Calculated properties

Ba2Si3O8 (dibarium trisilicate) [P21, no. 4], +1.5% equibiaxial strain in (001), other strain components zero by TASK (remark: doubtful) -> hole conductivity effective mass (directional harmonic mean) 7.136 m0
Li4Sr4Bi3Sb [I4mm], +1.5% uniaxial strain along [100] by r2SCAN -> hole conductivity effective mass (directional harmonic mean) 0.235 m0, strain energy 1.175 meV atom⁻¹, uniaxial stress (tension positive) 0.848 GPa
Mg4GeTeSe4 [I4/m, no. 87] by N12 -> hole conductivity effective mass (directional harmonic mean) 0.134 m0
C10H8N2 [P21/c], at 3 GPa by BEEF-vdW (remark: doubtful) -> hole conductivity effective mass (directional harmonic mean) 3.473 m0
ScAlN2 [C2/m] by PBEsol -> hole conductivity effective mass (directional harmonic mean) 0.417 m0
C16H11N3 [P-1], at 2 GPa by r2SCAN+D3(BJ) -> hole conductivity effective mass (directional harmonic mean) 1.760 m0
Ac2SeTeCl2 [P-3m1, no. 164] by PBEsol -> hole conductivity effective mass (directional harmonic mean) 0.341 m0, G_Hill 15.17 GPa, Young's modulus (Voigt–Reuss–Hill average) 41.71 GPa, elastic modulus C11 91.98 GPa, elastic modulus C12 75.21 GPa
KRb5Ag2Br4 [C2/m, no. 12], -1.5% [100] uniaxial strain by HSE06 (remark: doubtful) -> hole conductivity effective mass (directional harmonic mean) 1.349 m0
monoclinic zirconium oxide, +4.5% shear deformation between [100] and [010] by mBJ (remark: doubtful) -> hole conductivity effective mass (directional harmonic mean) 2.721 m0
S (elemental sulfur) [P21/c, no. 14] by vdW-DF -> hole conductivity effective mass (directional harmonic mean) 1.692 m0
NaMnAsO4 [I-4, no. 82] by r2SCAN (remark: doubtful) -> hole conductivity effective mass (directional harmonic mean) 5.438 m0
Pt5PdS12 [C2/m, no. 12], [100] axis strained by +1.6%, remaining dimensions unchanged by rev-vdW-DF2 -> hole conductivity effective mass (directional harmonic mean) 1.537 m0, strain energy 2.561 meV atom⁻¹, uniaxial stress (tension positive) 2.668 GPa